At the HSE06 hybrid DFT level, bismuth oxide (Bi₂O₃) (#56) shows a magnetic moment of 0.00 μB/atom.

At the HSEsol level, molybdenum oxytrifluoride (MoOF₃) (#14) (remark: the magnetic order is undecided) shows a magnetic moment of 0.20 μB/atom.

At the HSE06 hybrid DFT level, Sr₃MgGeN₄ (#52) shows a magnetic moment of 0.00 μB/atom.

According to r2SCAN meta-GGA, Ta₃W₅ (#229) has a magnetic moment of 0.00 μB/atom.